TaCl₅ on unpassivated, bare Cu(111), associative (non-dissociative) adsorption at 1.14 nm⁻² by rev-vdW-DF2 -> shortest adsorbate–surface Ta–Cu distance 2.60 Å